Computed values

Task: estimate the LDA result for triclinic Ag2ZnSiSeS3 (P1).
Answer: energy of formation -0.5 eV per atom

Task: estimate the optB88-vdW result for tetragonal ordered Cd0.5Hg0.5O (P4/mmm).
Answer: density of states within about 0.4 eV of the Fermi level 0.205 states/eV per atom and highest zone-centre vibration of the computed cell 348.5 cm⁻¹

Task: estimate the optB88-vdW result for tetragonal RhPt2Sn (P4/mmm).
Answer: volume 16 Å³ per atom

Task: estimate the MACE-MPA-0 (machine-learned potential) result for tetragonal ordered Ba0.5Ca0.5InAlTe4 (P422).
Answer: volume 37 Å³ per atom

Task: estimate the r2SCAN result for HfV3N2 (Amm2) (on the lattice of HfZr3N2) (remark: doubtful).
Answer: mean distance to the nearest neighbour 2.148 Å and mean distance from the V site to its 3 nearest neighbours 2.240 Å

Task: estimate the r2SCAN result for Ta2Co3Cu (R-3m) (+4.5% shear strain between [0001] and [1-100]).
Answer: calculated band gap 0.0 eV

Task: estimate the r2SCAN result for AuGaTe2 (I-42d) (on the lattice of AgGaTe2) (remark: without LO-TO splitting).
Answer: top optical phonon 190 cm⁻¹

Q: What does DD-r2SCANH give for rutile-type ZrO2 (P42/mnm)?
A: The calculated band gap is 5.8 eV.
Experiment gives ZrO2 (phase not stated) a band gap of 6.0 eV (298 K).

Task: estimate the HISS result for monoclinic MgCu2SiSeTe3 (Cm) (+2.25% biaxial strain parallel to (001)).
Answer: calculated smallest direct gap 1.998 eV, energy relative to the unstrained cell 5.501 meV/atom and mean in-plane stress, positive in tension 1.462 GPa

Q: What does MS-B86bl give for orthorhombic Zr2MgAl (Pmmm)?
A: The energy of formation is -0.2 eV per atom.

Q: What does rVV10 give for monoclinic ZrSn2Se6 (C2/m)?
A: The density of states within about 0.2 eV of the Fermi level is 0.212 states/eV per atom.

Task: estimate the SevenNet-0 (machine-learned potential) result for tetragonal Au4Al3 (I4/mmm) (applied [110]–[001] shear of +3.6%).
Answer: energy relative to the unstrained cell -4.270 meV/atom and shear stress -0.276 GPa

Task: estimate the HSE06 result for fluorite ThO2 (under 3 GPa pressure).
Answer: calculated band gap 6.2 eV
When ThO2 (Fm-3m) at ambient pressure is measured, the band gap is 5.5 eV (approximate).

Task: estimate the PBEsol result for LiSeSbS (Pm) (+3% shear strain between [001] and [010]).
Answer: mean distance to the nearest neighbour 2.545 Å, shortest distance from Sb to its first shell of neighbours 2.387 Å and longest distance from Sb to its first shell of neighbours 2.387 Å

Task: estimate the PET-OMat-S (machine-learned potential) result for orthorhombic ordered Zn0.5Cd0.25Hg0.25S0.75Se0.25 (Amm2) (+1.5% biaxial strain parallel to (100)).
Answer: lowest optical phonon at the zone centre (negative if imaginary) 31.81 cm⁻¹

Q: What does r2SCAN give for monoclinic ordered In0.75Al0.25Sb0.25P0.25As0.5 (Cm) (remark: doubtful: the gap is so narrow that the bands may be inverted)?
A: The mean electron mass is 0.05 electron masses.